First-principles data

Zr$_{5}$Pb$_{3}$Sn (P6$_{3}$/mcm, no. 193) by r²SCAN → Zr–Sn nearest-neighbor distance 2.90 angstrom, Zr–Pb nearest-neighbor distance 3.00 angstrom, NN Zr–Zr separation 3.01 angstrom
Mg$_{2}$Pd$_{2}$Au (C2/m, no. 12) by r²SCAN → Mg–Au nearest-neighbor distance 2.76 angstrom, Mg–Pd nearest-neighbor distance 2.76 angstrom
Pt$_{3}$AuZn$_{4}$ (P4/mmm, no. 123) by r²SCAN → Pt–Zn nearest-neighbor distance 2.64 angstrom, Au–Zn nearest-neighbor distance 2.80 angstrom
Ba3Mn2V4O14F2 (C2/m) by r2SCAN+U → V–O nearest-neighbor distance 1.67 angstrom, Mn–O nearest-neighbor distance 2.16 angstrom, Mn–F nearest-neighbor distance 2.19 angstrom, Ba–O nearest-neighbor distance 2.71 angstrom, Ba–F nearest-neighbor distance 2.72 angstrom
K$_{4}$SnBr$_{6}$ (R$\bar{3}$c, no. 167) by r2SCAN+rVV10 → Sn–Br nearest-neighbor distance 2.95 angstrom, K–Br nearest-neighbor distance 3.25 angstrom
Fr$_{2}$PbF$_{4}$ (I4/mmm, no. 139) by r²SCAN → Pb–F nearest-neighbor distance 2.42 angstrom, Fr–F nearest-neighbor distance 2.96 angstrom
Sc$_{8}$C$_{3}$NSe$_{3}$ (R$\bar{3}$m, no. 166) by r²SCAN → Sc–C nearest-neighbor distance 2.32 angstrom, Sc–N nearest-neighbor distance 2.33 angstrom, Sc–Se nearest-neighbor distance 2.71 angstrom
CsAg$_{2}$YBr$_{6}$ (R3, no. 146) by r2SCAN+rVV10 → Y–Br nearest-neighbor distance 2.80 angstrom, Ag–Br nearest-neighbor distance 2.84 angstrom, Cs–Br nearest-neighbor distance 3.46 angstrom
CeTcIrSi$_{2}$ (I$\bar{4}$m2, no. 119) by r²SCAN → Ir–Si nearest-neighbor distance 2.40 angstrom, Tc–Si nearest-neighbor distance 2.40 angstrom, Ce–Tc nearest-neighbor distance 3.23 angstrom
FeNiPd (I4mm) by r²SCAN → Fe–Ni nearest-neighbor distance 2.48 angstrom, Ni–Pd nearest-neighbor distance 2.65 angstrom
Gd4IrCd (F-43m) by r²SCAN → Gd–Ir nearest-neighbor distance 2.82 angstrom, NN Cd–Cd separation 3.09 angstrom, Gd–Cd nearest-neighbor distance 3.32 angstrom
Na5US5 (C2/m) by r²SCAN → U–S nearest-neighbor distance 2.60 angstrom, Na–S nearest-neighbor distance 2.69 angstrom
Y4W2Si3C3 (C2/c) by r²SCAN → W–C nearest-neighbor distance 2.12 angstrom, NN Si–Si separation 2.41 angstrom, Y–C nearest-neighbor distance 2.45 angstrom
ThAl (Cmcm, no. 63) by r²SCAN → NN Al–Al separation 2.64 angstrom, Th–Al nearest-neighbor distance 3.18 angstrom
Y$_{2}$In$_{5}$Ge (Pmmm, no. 47) by r²SCAN → Y–Ge nearest-neighbor distance 3.07 angstrom, NN In–In separation 3.13 angstrom, Y–In nearest-neighbor distance 3.18 angstrom
HfPdSn (P6$_{3}$mc, no. 186) by r²SCAN → Pd–Sn nearest-neighbor distance 2.69 angstrom, Hf–Pd nearest-neighbor distance 2.78 angstrom